Calculated properties

When a Cl atom (in Cl3H2MoN; bonded to Mo; accepting 2 H bonds from O) of the adsorbed product of the step O-MoCl4* + NH3 → O-MoCl3(NH2)* + HCl (earlier: MoCl5 binds at O-H and loses Cl as HCl) on α-cristobalite SiO2(101) with 4.9 single silanols per nm² (coverage 0.61 per nm²) is calculated with r2SCAN+rVV10 (remark: the product may have lower forms), the length of the Cl–Mo bond is 2.41 Å, the shortest accepted hydrogen-bond distance r(H···A) with O as donor is 2.37 Å and the height z (z = 0 at the top heavy atom of the adsorbate-free surface) is 2.1 Å.

We ran DD-PBE0 on a substitutional nitrogen impurity (N_O) in low-density (5.53 g cm⁻³) amorphous InGaZnO4 (at an O site originally bonded to Ga at 1.90 Å, In at 2.25 Å, In at 2.25 Å, In at 2.32 Å) (remark: a learned potential made the glass; not checked against measurements, and a related check on crystals missed; one site in one model) and found that its energy of reaction of ½N2 with the oxygen vacancy of charge 0 to give a filled site of charge -1 (Fermi level at the bottom of the conduction band, negative if energetically favourable) is 1.49 eV and its energy of reaction of ½N2 with the oxygen vacancy of charge +2 to give a filled site of charge -1 (Fermi level at the bottom of the conduction band, negative if energetically favourable) is -0.16 eV.